First-principles data

compound  symmetry  functional  r²SCAN+U mean phonon frequency ⟨ω⟩ [cm⁻¹]  vibrational zero-point energy at the r2SCAN+U level [meV atom⁻¹]  maximum phonon frequency (r2SCAN+U) [cm⁻¹]  r2SCAN+U rms vibrational amplitude of Sr per Cartesian direction at 0 K [Å]  ⟨F⟩_Sr (r2SCAN+U) [N/m]  r2SCAN+U rms vibrational amplitude of Sr per Cartesian direction at 298 K [Å]
Ra₂SrMoO₆  I4/m  r2SCAN+U, harmonic  269  50.0  785  0.0365  163  0.078